First-principles data

m-HfO2, (Va_O + C_O) complex / HSE06 (remark: C_O–v_O(+8) may not be converged; the host may rearrange around C_O(+6); C_O(+6) may not be converged) / pairing energy (Fermi level at the host's own trapped hole's level, positive = bound): -2.37 eV